{"formula": "Sn3GeSSe2Te", "case": "free-standing 2D crystal, on the lattice of Pb3GeSSe2Te", "xc": "PBE", "remark": "doubtful", "conduction band minimum below the vacuum level [eV]": 3.61}
{"formula": "W4S3O5", "case": "free-standing 2D crystal", "xc": "PBEsol", "remark": "doubtful", "conduction band minimum below the vacuum level [eV]": 3.81}
{"formula": "WSeTe", "case": "free-standing 2D crystal, +2.25% uniaxial strain along a shortest lattice vector", "xc": "PBEsol", "remark": "doubtful", "conduction band minimum below the vacuum level [eV]": 3.99}
{"formula": "SiPH6F", "case": "sheet", "xc": "PBE0@PBE", "remark": "doubtful", "conduction band minimum below the vacuum level [eV]": 1.54}